Simulation summary

C in the asymmetric (10 -9 -1 7)/(5 -11 6 7) boundary of a 22°-misoriented hcp Ru bicrystal, putative ground state, 1.69 solutes/nm² | GGA-PBEsol (remark: not checked against measurements; the solute changed the boundary's structure) | segregation energy from its most stable site in bulk Ru (negative if bound) (mean per solute atom) -1.78 eV
bare TiN(100), surface Ti atom (bonded to H and 5 N; 0.1 Å above the adsorbate-free surface's top heavy atom) beside reacted HCl (split into Cl (on Ti) and H (on Ti)), coverage 0.86 per nm² | RPBE ΔSCF on r²SCAN+rVV10 geometries (remark: its lab check passed, but had no case like this; its calibration, in a metal, may not carry over; other products may be lower) | core-level Ti 2p3/2 binding energy (from the Fermi level, calibrated to one measured line) 454.95 eV
amorphous SiO2 with 4.1 OH per nm², reaction O-H* + Ru(tmm)(CO)3 → O-Ru(CO)3(tmm·H)* (Ru(tmm)(CO)3 = tricarbonyl(trimethylenemethane)ruthenium) at a full inhibitor layer of butyltrihydroxysilane (bound by Si(nBu)(OH)3 + H* → SiC4H11O2* + H2O; 2.8 per nm²), 1.45 nm² cell | r²SCAN+rVV10 (remark: not checked against measurements; one patch of a glass that a learned potential made; the slab has a lower form) | reaction energy (from the separated reactants to the adsorbed products) -0.27 eV
bare (111)-oriented iridium surface, Cl atom (in BCl2; bonded to B, and to Ir of the surface) of the adsorbed product of the step BCl3 → BCl2* + Cl*, surface coverage 0.98 nm⁻² | RPBE ΔSCF on r²SCAN+rVV10 geometries (remark: not checked against measurements; the product may have lower forms) | core-level Cl 2p3/2 binding-energy shift (relative to Cl bonded to B in gaseous BCl3, after adding the adsorbate-free surface's work function) -2.76 eV
hydroxylated α-Al₂O₃(0001) with a bridging OH density of 15.3 nm⁻², band of the O-H stretch of OH bonded to two Al (one mode per cell) at the reacting site after the step O-H* + SiH3(NSi2H6) → O-SiH3* + disilazane, 1.4 nm² supercell | r²SCAN+rVV10 (remark: the product may have lower forms) | mean length of the stretching bonds 0.960 Å | Cartesian force constant between the bond's two atoms (along the bond) 48.7 eV/Å²
gas-phase ion-pair formation e⁻ + Nb(OEt)3 → Nb(OEt)2⁺ + OEt⁻ + e⁻ | PBE0-D3(BJ)//ωB97X-D3(BJ) (remark: not checked against measurements) | thermochemical threshold energy at 0 K 8.86 eV
low-density amorphous structure of InGaZnO₄ at 5.53 grams per cubic centimetre, O atom (bonded to 2 In and 2 Zn; 3.40 Å from the defect) at an O vacancy (charge +2; the missing O was bonded to 2 In and 1 Ga; nearest metals In at 2.5 Å, Ga at 3.0 Å, In at 3.0 Å, Zn at 3.1 Å and In at 3.3 Å) | HSE06 on r²SCAN geometries (remark: such values missed their lab check; a learned potential made the glass) | quadrupole coupling C_Q of ¹⁷O 2.42 MHz
a free-standing (011) film of 8 cation layers cut from monoclinic (P21/c) HfO2, with 4 H2O taken up on each face per 37 Å² cell | r²SCAN+rVV10 (remark: not checked against measurements) | surface stress along the cell's 5.09 Å edge (positive if tensile) -0.05 N/m | surface stress perpendicular to the cell's 5.09 Å edge (positive if tensile) 0.23 N/m | magnitude of the shear surface stress along the cell's 5.09 Å edge 0.35 N/m
the gas-phase ion-pair formation e⁻ + SnClBr3 → SnClBr2⁺ + Br⁻ + e⁻ | r²SCAN-D4//ωB97X-D3(BJ) (remark: not checked against measurements) | thermochemical threshold energy at 0 K 8.06 eV
bare Mo(110), reaction SiH2(NEt2)2 → C8H21N2Si* + H* (by C-H scission; SiH2(NEt2)2 = bis(diethylamino)silane) at a full inhibitor layer of (dimethylamino)trimethylsilane (bound by SiMe3(NMe2) → SiC5H14N* + ½ H2; 2.0 per nm²), 1.54 nm² cell, gas at 10 Pa | transition-state theory on rev-vdW-DF2//r²SCAN+rVV10 (remark: not checked against measurements; assumes that the H is carried off; the inhibitors move aside, over an unknown barrier; with estimated vibrations) | log10 of the net rate per site in s⁻¹, ignoring competing reactions (150 °C) -9.1 | log10 of the net rate per site in s⁻¹, ignoring competing reactions (250 °C) -8.0 | log10 of the net rate per site in s⁻¹, ignoring competing reactions (350 °C) -7.2
AlB2-type CaGa₂ | r²SCAN (remark: the lattice has imaginary phonons at 295 K in one or more functionals) | lattice constant a 4.244 Å | lattice constant c 4.389 Å; vs experiment: a = 4.31, c = 4.31 Å (AlB2 type)
dissociative electron attachment to gas-phase InH₂I yielding H⁻ and InHI | B2GP-PLYP-D3(BJ)//ωB97X-D3(BJ) (remark: not checked against measurements) | thermochemical threshold energy at 0 K 2.25 eV
gaseous MgCl(OtBu), name: (tert-butoxo)chloromagnesium | ωB97X-D3(BJ) | zero-point energy 3.466 eV
Si(100) (2×1) reconstructed surface with every dimer atom capped by one H, reaction Mo(C6H6)2 → Mo(C6H6)* + C6H6, 1.18 nm² surface unit cell | rev-vdW-DF2//r²SCAN+rVV10 (remark: not checked against measurements; other bonds change too) | desorption energy of the gaseous product 0.36 eV
adsorbed Ti atom (Ti_ad) on free-standing monolayer 1T-PtS₂ | HSE (remark: the same atoms are lower as another defect; a hybrid suits the metal reservoir poorly; not checked against measurements) | formation energy when neutral (from hcp Ti) -0.12 eV
the gas-phase dissociative ionization e⁻ + MgEt(NH2) → MgEt⁺ + NH2 + 2 e⁻ | PBE0-D3(BJ)//ωB97X-D3(BJ) (remark: not checked against measurements) | thermochemical threshold energy at 0 K 9.85 eV
a-SiC:H with 42 at.% H (modeled as Si₄₀C₄₄H₆₀), one Xe atom, at rest in the lowest-energy site of one cell, centered 1.5 Å from the nearest atom of the pristine glass, shortest contact Xe–H 2.42 Å | r²SCAN+rVV10 (remark: the glass is a bond-switching model) | Bader charge of Xe 0.05 e | largest displacement of an atom of the glass 1.54 Å | strain energy of the glass 0.65 eV
Hf(NH₂)I adsorbed on the Hf/N-terminated HfN(100) surface | optB88-vdW//rev-vdW-DF2 (remark: the same calculation in rev-vdW-DF2 missed its lab check; the program warned about an electronic state) | formation energy (against Hf(s), HI(g), NH3(g) and H2(g)) -3.63 eV
a free-standing (001) film of 4 cation layers cut from polar orthorhombic (Pca21) Hf0.5Zr0.5O2, polar axis c, Hf and Zr in alternate planes, with 2 H2O taken up on each face and 1 × (H⁺ taken off on the positive face and H⁺ added on the negative face) per 26 Å² cell | LDA on r²SCAN+rVV10 geometries (remark: not checked against measurements; sensitive to the arrangement of H) | vacuum level at the polarization's positive face minus that at its negative face 0.38 eV
gas-phase reaction InMe2F → InMeF + Me | a collision-limit estimate on CCSD(T)//PBE0-D3(BJ) (remark: not checked against measurements) | log10 of an upper bound on the high-pressure rate constant in s⁻¹ (200 °C) -10.6 | log10 of an upper bound on the high-pressure rate constant in s⁻¹ (300 °C) -5.6 | log10 of an upper bound on the high-pressure rate constant in s⁻¹ (400 °C) -2.1
bare Si(100), with buckled dimers (p(2×2)) versus methylated amorphous SiO2 (a model of SiOCH), with 2.8 Si-CH3 and 1.4 OH per nm², initial uptake of SiH3Cl with no inhibitor, at 10 Pa precursor | transition-state theory on optB88-vdW//r²SCAN+rVV10 (no better than guessing on published processes) (remark: r2SCAN+rVV10 missed its lab check on sticking probabilities; first steps on ideal surfaces, not a film's selectivity; one patch of a glass that a learned potential made; the slab may have a lower form; this approach missed its lab check on selectivity) | log10 of the uptake rate on bare Si over that on SiOCH (400 °C) 6.6 | log10 of the uptake rate on bare Si over that on SiOCH (500 °C) 5.7 | log10 of the uptake rate on bare Si over that on SiOCH (600 °C) 4.3
reaction cyclo[CH2CH2CHCHCH]* → CpH* + H* on Si-terminated tetragonal MoSi2(112) | RPBE//rev-vdW-DF2 (remark: not checked against measurements; the surface itself rearranges) | reaction energy (each species adsorbed separately) -0.25 eV
In(NH₂)⁺ + NH₂ dissociation channel of isolated In(NH₂)₂⁺ | ωB97M-V//ωB97X-D3(BJ) (remark: not checked against measurements) | dissociation energy at 0 K 2.48 eV
polar orthorhombic (Pca21) ZrO₂ with La on 6.25% of the cation sites and compensating vacancies on 1.56% of the O sites, (111) film, in-plane biaxial strain -3%, a single quasi-random Zr₃₀La₂O₆₃ configuration | r²SCAN+rVV10 | density 6.201 g/cm³ | effective polar phonon frequency 276 cm-1
AlMe2Cl adsorbed on amorphous Si3N4 with 4.3 F and 4.3 NH per nm², molecularly adsorbed at 0.86 per nm² | CCSD(T)-corrected RPA+rSE//r²SCAN+rVV10 (remark: not checked against measurements; one small patch, and a learned potential made the glass; counts from the monomer, though the vapour can be largely dimers; the surface is metastable, as it has a lower form) | adsorption energy (negative if bound) -1.24 eV
carbon in Fd-3m, cubic, Fe interstitial migration, path: the lowest for long-range travel, charge 0 | HSE (remark: a rival form or path lies close; the same calculation in r2SCAN missed its lab check) | lowest principal value of the saddle's elastic dipole less the ground state's orientation average (positive if it expands the crystal) -23.1 eV | middle principal value of the saddle's elastic dipole less the ground state's orientation average (positive if it expands the crystal) 17.4 eV | highest principal value of the saddle's elastic dipole less the ground state's orientation average (positive if it expands the crystal) 20.7 eV
W (110), bare, reaction Hf(NMe2)4 → C8H23HfN4* + H* (by C-H scission; Hf(NMe2)4 = tetrakis(dimethylamido)hafnium) at a full inhibitor layer of (diethylamino)trimethylsilane (bound by SiMe3(NEt2) → SiC7H18N* + ½ H2; 2.0 per nm²), 1.48 nm² supercell, gas pressure 10 Pa | transition-state theory on optB88-vdW//r²SCAN+rVV10 (remark: not checked against measurements; an unconfirmed saddle; its electronic state is in doubt; the inhibitors move aside, over an unknown barrier; with estimated vibrations) | Arrhenius activation energy of the reaction from the adsorbed state (250 °C) 1.27 eV | log10 of the rate constant of the reaction from the adsorbed state in s⁻¹ (250 °C) -3.7
the reaction CH2CH* → CH2C* + H* on Si-terminated Mo5Si3(110) | harmonic transition-state theory on r²SCAN+rVV10//rev-vdW-DF2 (remark: the same calculation in rev-vdW-DF2 missed its lab check on barriers; the barrier may be too low, as DFT didn't follow the whole path) | log10 of the forward rate constant in s⁻¹ (200 °C) 6.2 | log10 of the forward rate constant in s⁻¹ (300 °C) 7.4 | log10 of the forward rate constant in s⁻¹ (400 °C) 8.3 | log10 of the backward rate constant in s⁻¹ (300 °C, per site at unit coverages) 3.9
amorphous In-Ga-Zn-O (In:Ga:Zn = 5:1:3), Zn atom (neighbours O at 1.90, 1.93, 1.94 and 2.03 Å; nearest metal Zn at 2.90 Å; 2.32 Å from the defect) at interstitial H (charge +1; as a hydroxyl; nearest metals Zn at 2.3 Å, Zn at 2.6 Å, In at 2.6 Å, In at 2.6 Å and Ga at 2.8 Å) | r²SCAN (remark: such values missed their lab check; a learned potential made the glass) | quadrupole coupling C_Q of ⁶⁷Zn 17.4 MHz | field-gradient asymmetry η 0.09
aluminium in Fm-3m, cubic, substitutional P on the Al site at the 1/2⟨110⟩ 60° dislocation, Burgers vector b = 1/2⟨110⟩, ξ = ⟨110⟩, glide on (111), linear defect density of 1 per 8.5 Å | GGA-PBEsol | distance from P to its nearest atom (in the bulk) 2.74 Å | Löwdin charge of P (in the bulk) -0.02 e
copper in Fm-3m, cubic, interstitial N atom (Nᵢ) | GGA-PBEsol (remark: not checked against measurements) | formation energy relative to that of N's most stable site 0.00 eV
tungsten silicide in I4/mmm, tetragonal, C11b crystal, compressed along [001], cell otherwise free to relax | r²SCAN (remark: past the first instability in r2SCAN) | volume change (at 18% compressive strain) -8.4 % | volume change (at 20% compressive strain) -9.0 % | volume change (at 22% compressive strain) -10.1 % | volume change (at 24% compressive strain) -11.4 % | volume change (at 26% compressive strain) -12.2 % | volume change (at 28% compressive strain) -13.0 %